Relaxed structures from a DFT study of interstitial Cu at the perfect screw dislocation in GaAs (F-43m)

They can include metastable forms and reference structures, such as a clean host or a free molecule. Learned potentials proposed many of the starting structures, and made any amorphous part.

The defect in the dipole's cell (As288CuGa288, charge +3), relaxed in r2SCAN:
577
Lattice="21.2493 -19.6576 2.0034 20.655 19.6576 -2.0062 0 0 16.0337" pbc="T T T"
Ga 30.108 10.231 -0.984
As 13.84 9.344 -0.752
As 27.777 9.459 -0.769
Ga 13.834 6.889 -0.679
As 25.462 6.184 -0.577
Ga 16.152 10.176 -0.601
Ga 23.12 10.26 -0.58
As 16.152 12.633 -0.563
Ga 25.428 13.557 -0.605
As 18.506 6.123 -0.511
Ga 20.814 6.964 -0.496
As 20.807 9.42 -0.538
As 23.113 12.718 -0.515
Ga 18.46 13.473 -0.478
Ga 18.532 3.67 -0.363
As 18.438 15.929 -0.326
Ga 20.737 16.783 -0.301
Ga 33.868 0.367 -0.033
Ga 40.728 0.402 0.021
As 20.661 19.234 -0.031
Ga 5.79 0.482 0.107
As 25.69 -3.667 0.4
Ga 14.116 -2.956 0.385
As 5.689 2.923 0.386
Ga 35.998 3.627 0.431
Ga 28.002 -2.84 0.498
Ga 29.981 0.379 0.649
As 33.684 2.772 0.599
Ga 8.003 3.695 0.622
As 11.848 -3.883 0.692
As 8.009 6.162 0.737
As 30.406 -6.948 0.846
Ga 11.809 -6.299 0.77
Ga 31.295 6.932 0.876
As 10.336 9.397 0.986
As 31.288 9.393 0.966
As 9.457 -6.971 1.112
Ga 10.328 6.936 1.066
Ga 32.721 -6.172 1.212
Ga 28.937 3.719 1.237
As 28.96 6.168 1.152
Ga 12.668 10.161 1.213
As 32.709 -3.688 1.313
As 12.722 2.783 1.33
Ga 26.614 10.278 1.273
As 15.013 6.089 1.369
Ga 24.295 6.998 1.435
As 17.321 9.376 1.419
As 24.294 9.454 1.407
As 26.614 12.74 1.351
Ga 14.985 13.44 1.433
Ga 7.04 -2.768 1.519
Ga 15.024 3.631 1.519
As 21.985 6.156 1.515
Ga 17.326 6.919 1.471
Ga 19.632 10.214 1.467
As 19.623 12.671 1.52
Ga 21.932 13.513 1.512
As 4.739 -3.639 1.578
Ga 35.039 -2.938 1.596
As 26.64 2.872 1.56
As 10.709 -0.568 1.66
As 19.704 2.85 1.677
Ga 22.003 3.7 1.66
As 21.899 15.967 1.676
Ga 12.941 0.368 1.919
Ga 26.577 0.412 1.915
As 17.497 -0.454 2.025
As 34.945 -0.493 1.975
As 24.317 -0.411 1.996
Ga 2.283 0.438 1.999
Ga 19.787 0.401 1.972
Ga 37.255 0.378 2.03
As 6.958 -0.332 2.092
As 20.011 -16.806 2.295
Ga 22.313 -15.953 2.308
As 22.188 -3.697 2.296
Ga 17.563 -2.908 2.28
Ga 24.487 -2.852 2.339
As 22.288 -13.498 2.45
As 19.92 -6.988 2.45
As 15.263 -3.754 2.405
As 37.18 2.818 2.388
Ga 4.536 3.73 2.407
Ga 17.633 -12.739 2.493
Ga 24.598 -12.663 2.522
As 17.622 -10.282 2.547
Ga 19.934 -9.446 2.499
Ga 15.275 -6.21 2.542
Ga 22.228 -6.152 2.456
As 15.318 -13.573 2.59
As 24.595 -10.203 2.554
As 26.911 -6.906 2.615
As 29.264 -3.628 2.629
Ga 10.609 -2.914 2.611
Ga 26.908 -9.364 2.688
As 9.174 3.013 2.723
Ga 32.502 3.658 2.733
Ga 12.964 -9.485 2.754
As 12.964 -7.034 2.77
Ga 29.242 -6.104 2.795
As 32.482 6.114 2.825
Ga 30.113 10.24 3.02
Ga 9.074 0.608 3.067
As 11.521 6.105 3.137
As 33.926 -7.046 3.207
Ga 8.287 -6.101 3.178
Ga 29.962 0.656 3.167
As 30.139 3.056 3.244
Ga 11.521 3.638 3.233
Ga 27.79 6.976 3.221
As 27.789 9.44 3.233
Ga 13.839 6.909 3.336
As 13.833 9.369 3.266
As 8.311 -3.63 3.357
Ga 31.565 -2.925 3.369
As 25.468 6.182 3.426
Ga 16.151 10.182 3.409
Ga 23.117 10.252 3.427
As 16.147 12.639 3.449
Ga 25.424 13.548 3.394
As 18.499 6.111 3.497
Ga 20.808 6.956 3.511
As 20.804 9.412 3.469
As 23.111 12.709 3.49
Ga 18.456 13.478 3.534
As 36.227 -3.762 3.58
Ga 3.543 -2.834 3.639
As 16.212 2.809 3.583
Ga 18.521 3.655 3.648
Ga 25.48 3.731 3.556
Ga 38.527 -2.909 3.699
As 23.178 2.886 3.68
As 18.429 15.935 3.69
Ga 20.729 16.788 3.714
As 27.848 -0.35 3.931
As 38.476 -0.458 3.968
As 3.388 -0.394 3.988
As 20.945 -0.426 4.003
Ga 16.258 0.37 3.971
Ga 23.215 0.438 3.976
Ga 40.763 0.403 4.007
As 20.648 19.238 4
As 13.932 -0.483 4.07
Ga 5.654 0.44 4.069
Ga 33.917 0.384 4.086
As 23.483 -16.77 4.29
Ga 18.835 -15.995 4.329
As 18.731 -3.727 4.299
Ga 21.028 -2.878 4.272
Ga 18.757 -6.183 4.448
As 25.686 -3.644 4.403
Ga 14.073 -2.928 4.392
As 31.687 -0.576 4.361
As 5.711 2.908 4.396
As 18.807 -13.539 4.478
As 25.764 -13.473 4.533
Ga 21.118 -12.698 4.462
As 21.107 -10.239 4.506
Ga 23.421 -9.403 4.543
As 16.45 -7.02 4.533
As 23.41 -6.942 4.483
Ga 27.99 -2.792 4.478
Ga 36.002 3.641 4.453
Ga 14.154 -12.755 4.639
Ga 16.458 -9.475 4.568
Ga 25.723 -6.106 4.575
As 33.693 2.796 4.636
Ga 28.076 -12.655 4.704
As 14.147 -10.306 4.711
As 28.077 -10.202 4.712
As 11.74 -3.665 4.677
Ga 7.998 3.833 4.682
Ga 11.757 -6.15 4.769
As 7.988 6.255 4.76
Ga 30.403 -9.429 4.941
As 30.413 -6.973 4.858
Ga 31.289 6.952 4.894
As 10.339 9.409 4.996
As 31.289 9.408 4.974
As 9.449 -6.952 5.125
Ga 10.333 6.951 5.073
Ga 32.765 -6.307 5.201
As 28.956 6.199 5.216
As 32.808 -3.889 5.283
Ga 28.926 3.753 5.327
Ga 12.666 10.174 5.252
Ga 26.606 10.277 5.268
As 12.716 2.733 5.369
As 15.009 6.07 5.377
Ga 24.294 6.991 5.442
As 17.321 9.372 5.426
As 24.292 9.448 5.413
As 26.601 12.733 5.355
Ga 7.059 -2.81 5.493
Ga 15.022 3.605 5.538
As 21.984 6.156 5.521
Ga 17.322 6.912 5.48
Ga 19.634 10.213 5.474
As 19.629 12.672 5.526
Ga 14.983 13.439 5.452
Ga 21.939 13.516 5.518
As 4.745 -3.655 5.577
Ga 35.078 -2.96 5.598
As 26.631 2.93 5.582
Ga 9.037 0.556 5.673
As 19.706 2.85 5.683
Ga 22.006 3.703 5.665
As 21.911 15.974 5.68
Ga 26.683 0.492 5.891
As 17.493 -0.46 5.976
As 35.147 -0.509 5.956
As 6.83 -0.389 6.022
As 24.401 -0.384 6.001
Ga 2.284 0.438 6.048
Ga 19.772 0.4 5.956
Ga 37.39 0.378 6.027
Ga 12.845 0.328 6.135
As 20.014 -16.807 6.299
Ga 22.314 -15.959 6.311
As 22.202 -3.683 6.311
Ga 17.555 -2.91 6.277
As 15.257 -3.759 6.387
Ga 24.501 -2.831 6.352
As 37.203 2.812 6.389
Ga 4.534 3.729 6.39
As 22.291 -13.503 6.457
Ga 17.637 -12.731 6.505
Ga 24.601 -12.665 6.532
Ga 19.939 -9.439 6.511
As 19.926 -6.98 6.463
Ga 15.275 -6.213 6.538
Ga 22.236 -6.142 6.467
As 15.323 -13.562 6.61
As 17.626 -10.274 6.561
As 24.591 -10.208 6.562
As 26.899 -6.932 6.616
As 29.221 -3.665 6.601
Ga 12.963 -9.477 6.73
Ga 26.908 -9.391 6.689
As 12.958 -7.024 6.719
As 9.168 2.869 6.655
Ga 29.219 -6.126 6.79
Ga 10.607 -3.016 6.823
Ga 32.452 3.656 6.76
As 32.465 6.115 6.838
As 31.666 -0.61 6.919
Ga 30.108 10.242 7.033
As 10.692 -0.59 7.083
As 11.506 6.1 7.139
Ga 8.267 -6.11 7.196
Ga 31.558 -3.039 7.168
Ga 11.476 3.638 7.208
Ga 27.76 7.045 7.23
As 27.773 9.484 7.244
As 33.917 -7.032 7.266
As 30.121 2.917 7.285
Ga 13.835 6.887 7.341
As 13.841 9.341 7.272
As 8.269 -3.652 7.395
As 25.461 6.191 7.441
Ga 16.153 10.175 7.419
Ga 23.123 10.259 7.434
Ga 25.431 13.554 7.406
As 18.508 6.123 7.507
Ga 20.817 6.963 7.52
As 20.81 9.419 7.478
As 16.152 12.632 7.459
As 23.115 12.717 7.5
Ga 18.461 13.472 7.54
As 36.218 -3.765 7.61
Ga 3.559 -2.826 7.641
As 16.238 2.815 7.6
Ga 25.471 3.738 7.596
Ga 38.517 -2.912 7.72
As 23.171 2.891 7.692
Ga 18.535 3.67 7.656
As 18.437 15.928 7.696
Ga 20.736 16.782 7.718
Ga 33.82 0.331 7.878
As 38.462 -0.464 8.023
As 3.487 -0.382 8.006
As 20.928 -0.418 8.002
As 27.747 -0.402 7.976
Ga 16.422 0.38 7.977
Ga 23.218 0.441 7.965
Ga 40.74 0.401 8.041
As 20.659 19.232 7.994
As 14.183 -0.503 8.058
Ga 5.79 0.483 8.125
Ga 29.936 0.602 8.15
As 23.479 -16.767 8.302
Ga 18.846 -15.988 8.338
As 18.72 -3.718 8.305
Ga 21.021 -2.87 8.278
As 25.689 -3.659 8.411
Ga 14.118 -2.953 8.403
As 5.689 2.923 8.404
Ga 35.989 3.614 8.443
As 18.814 -13.535 8.485
As 25.767 -13.471 8.545
Ga 21.123 -12.697 8.468
As 21.111 -10.24 8.513
As 16.44 -7.011 8.542
As 23.41 -6.947 8.493
Ga 18.751 -6.176 8.457
Ga 28.001 -2.828 8.495
Ga 14.138 -12.74 8.649
Ga 16.45 -9.469 8.578
Ga 23.422 -9.405 8.552
Ga 25.722 -6.117 8.581
As 33.676 2.741 8.605
Ga 8.004 3.696 8.639
Ga 28.073 -12.633 8.748
As 14.128 -10.279 8.719
As 28.077 -10.183 8.737
As 11.85 -3.879 8.709
Ga 11.811 -6.294 8.787
As 8.01 6.163 8.754
As 30.404 -6.953 8.86
Ga 31.292 6.97 8.905
Ga 30.41 -9.418 8.953
As 10.336 9.399 9.003
As 31.294 9.423 8.987
As 9.459 -6.963 9.128
Ga 10.329 6.938 9.083
Ga 32.716 -6.166 9.213
As 28.94 6.279 9.202
Ga 12.665 10.172 9.23
As 32.708 -3.684 9.295
As 12.723 2.784 9.348
Ga 28.945 3.865 9.271
Ga 26.611 10.29 9.294
As 15.015 6.089 9.388
As 17.323 9.377 9.438
As 24.294 9.459 9.425
As 26.614 12.749 9.369
Ga 14.979 13.449 9.449
Ga 7.041 -2.768 9.535
Ga 15.025 3.632 9.538
As 21.987 6.158 9.534
Ga 17.327 6.92 9.488
Ga 24.295 7.004 9.454
Ga 19.635 10.215 9.484
As 19.625 12.671 9.538
Ga 21.934 13.512 9.529
As 4.741 -3.641 9.593
Ga 35.038 -2.93 9.604
As 26.668 2.921 9.584
As 10.709 -0.567 9.676
As 19.707 2.851 9.697
Ga 22.006 3.702 9.681
As 21.899 15.967 9.694
As 34.914 -0.485 9.929
Ga 12.94 0.37 9.937
Ga 26.619 0.461 9.947
As 17.5 -0.451 10.047
As 24.354 -0.39 10.016
Ga 2.282 0.437 10.02
Ga 19.791 0.404 9.999
Ga 37.236 0.374 10.023
As 6.958 -0.332 10.109
As 20.015 -16.806 10.311
Ga 22.316 -15.953 10.325
As 22.199 -3.687 10.313
Ga 17.567 -2.904 10.3
As 15.267 -3.748 10.423
Ga 24.5 -2.835 10.356
As 37.18 2.814 10.397
Ga 4.536 3.73 10.424
As 22.288 -13.498 10.467
Ga 17.631 -12.741 10.51
Ga 24.598 -12.663 10.539
Ga 19.936 -9.444 10.516
As 19.924 -6.984 10.467
Ga 22.233 -6.144 10.473
As 15.315 -13.581 10.604
As 17.623 -10.282 10.564
As 24.594 -10.203 10.571
As 26.905 -6.909 10.629
Ga 15.279 -6.203 10.56
As 29.237 -3.644 10.626
Ga 10.61 -2.911 10.629
Ga 26.906 -9.366 10.704
Ga 30.042 0.659 10.746
As 9.174 3.014 10.74
Ga 32.496 3.659 10.73
Ga 12.97 -9.47 10.772
As 12.969 -7.022 10.788
Ga 29.233 -6.115 10.807
As 32.484 6.118 10.835
Ga 30.114 10.253 11.045
Ga 9.074 0.609 11.083
As 33.918 -7.032 11.219
Ga 8.289 -6.096 11.197
As 30.138 3.048 11.214
Ga 11.521 3.64 11.25
As 11.521 6.108 11.154
Ga 31.526 -2.934 11.315
Ga 27.775 7.026 11.262
As 13.831 9.377 11.281
As 27.782 9.476 11.268
As 8.312 -3.626 11.374
Ga 13.838 6.915 11.352
Ga 16.15 10.188 11.425
Ga 23.117 10.254 11.446
Ga 25.424 13.549 11.415
As 18.499 6.112 11.515
As 25.465 6.196 11.45
Ga 20.809 6.957 11.528
As 20.805 9.414 11.486
As 16.143 12.645 11.464
As 23.111 12.71 11.508
Ga 18.454 13.481 11.549
As 36.213 -3.751 11.598
As 16.213 2.81 11.6
Ga 25.483 3.743 11.571
Ga 38.516 -2.906 11.716
Ga 3.544 -2.836 11.656
As 23.185 2.891 11.701
Ga 18.521 3.656 11.665
As 18.424 15.938 11.705
Ga 20.725 16.789 11.73
As 27.977 -0.307 11.922
As 38.444 -0.455 11.981
As 3.388 -0.395 12.007
As 20.967 -0.42 12.023
Ga 16.256 0.371 11.989
Ga 23.245 0.443 12.001
Ga 40.74 0.401 12.024
As 20.637 19.239 12.014
As 13.931 -0.481 12.087
As 31.663 -0.549 12.062
Ga 5.654 0.44 12.087
Ga 33.906 0.381 12.066
As 23.483 -16.771 12.308
Ga 18.834 -15.997 12.342
As 18.738 -3.723 12.316
Ga 21.037 -2.872 12.29
As 25.701 -3.629 12.419
Ga 14.074 -2.926 12.409
As 5.711 2.908 12.413
As 18.807 -13.54 12.494
As 25.765 -13.472 12.55
Ga 21.118 -12.697 12.479
As 21.11 -10.237 12.523
As 16.454 -7.017 12.549
As 23.416 -6.936 12.5
Ga 18.762 -6.18 12.465
Ga 28.005 -2.76 12.481
Ga 36.006 3.64 12.462
Ga 16.461 -9.473 12.584
Ga 23.423 -9.398 12.56
Ga 25.731 -6.096 12.592
As 33.7 2.792 12.624
Ga 14.156 -12.753 12.652
Ga 28.077 -12.653 12.721
As 14.15 -10.304 12.726
As 28.078 -10.199 12.728
As 11.741 -3.66 12.695
Ga 7.998 3.834 12.699
Ga 11.759 -6.144 12.788
As 7.988 6.257 12.777
As 30.412 -6.966 12.872
Ga 31.296 6.946 12.907
Ga 30.404 -9.424 12.957
As 10.338 9.414 13.012
As 31.292 9.404 12.991
As 9.45 -6.942 13.145
Ga 10.333 6.955 13.09
Ga 32.759 -6.272 13.21
As 28.965 6.191 13.223
As 32.784 -3.843 13.271
Ga 28.947 3.739 13.306
Ga 12.663 10.188 13.264
Ga 26.603 10.287 13.302
As 12.716 2.733 13.385
As 15.008 6.071 13.392
As 17.32 9.374 13.441
As 24.289 9.451 13.435
As 26.599 12.739 13.382
Ga 7.06 -2.809 13.511
As 21.981 6.158 13.54
Ga 17.321 6.914 13.496
Ga 24.29 6.995 13.463
Ga 19.633 10.214 13.49
As 19.628 12.673 13.541
Ga 14.979 13.447 13.467
Ga 21.938 13.517 13.535
As 4.746 -3.654 13.596
Ga 35.061 -2.939 13.617
As 26.645 2.937 13.594
Ga 15.021 3.607 13.554
Ga 9.038 0.557 13.689
As 19.705 2.85 13.699
Ga 22.005 3.704 13.68
As 21.911 15.975 13.695
Cu 30.555 0.639 13.782
Ga 26.764 0.5 13.895
As 17.495 -0.46 13.99
As 35.085 -0.489 13.988
As 6.831 -0.389 14.039
As 24.459 -0.375 14.019
Ga 19.774 0.4 13.968
Ga 37.347 0.373 14.044
Ga 2.276 0.438 14.063
Ga 12.843 0.328 14.152
As 20.009 -16.808 14.316
Ga 22.311 -15.961 14.328
As 22.213 -3.677 14.328
Ga 17.556 -2.91 14.292
As 15.258 -3.759 14.403
Ga 24.517 -2.825 14.371
As 37.196 2.812 14.407
Ga 4.532 3.729 14.406
As 22.29 -13.504 14.473
Ga 17.637 -12.731 14.521
Ga 24.601 -12.665 14.548
Ga 19.94 -9.437 14.528
As 19.93 -6.978 14.48
Ga 22.241 -6.138 14.484
As 15.324 -13.564 14.622
As 17.628 -10.274 14.577
As 24.592 -10.207 14.578
As 26.901 -6.928 14.633
Ga 15.276 -6.214 14.554
As 29.216 -3.655 14.621
Ga 12.965 -9.478 14.746
Ga 26.909 -9.389 14.705
As 12.959 -7.025 14.735
As 9.168 2.87 14.672
Ga 32.461 3.611 14.743
Ga 29.221 -6.12 14.806
Ga 10.607 -3.015 14.841
As 32.465 6.081 14.844
As 10.691 -0.59 15.101
Ga 8.267 -6.108 15.218
Ga 31.554 -3.068 15.195
As 30.173 2.695 15.178
Ga 11.476 3.638 15.225
As 11.505 6.101 15.155
Ga 27.772 7.013 15.244
As 33.909 -7.013 15.277
As 8.268 -3.65 15.414
As 31.711 -0.65 15.369
As 36.21 -3.755 15.623
As 16.237 2.814 15.615
Ga 25.469 3.731 15.603
Ga 38.512 -2.907 15.736
Ga 3.559 -2.826 15.658
As 23.169 2.887 15.705
As 38.445 -0.458 16.039
As 3.486 -0.381 16.019
As 20.932 -0.419 16.01
As 27.785 -0.417 16.019
Ga 16.42 0.378 15.99
Ga 23.225 0.436 15.965
As 14.181 -0.505 16.073
As 23.476 -16.768 16.319
As 18.719 -3.72 16.32
Ga 21.02 -2.872 16.292
Ga 18.84 -15.99 16.354
As 18.812 -13.537 16.502
Ga 21.121 -12.699 16.484
As 21.11 -10.242 16.53
As 23.409 -6.95 16.51
Ga 18.749 -6.179 16.472
As 25.766 -13.471 16.561
Ga 16.447 -9.475 16.594
Ga 23.421 -9.408 16.569
As 16.438 -7.015 16.559
Ga 25.722 -6.122 16.601
Ga 14.136 -12.753 16.663
As 14.124 -10.29 16.734
Ga 28.073 -12.633 16.765
As 28.078 -10.182 16.754
Ga 30.41 -9.415 16.971
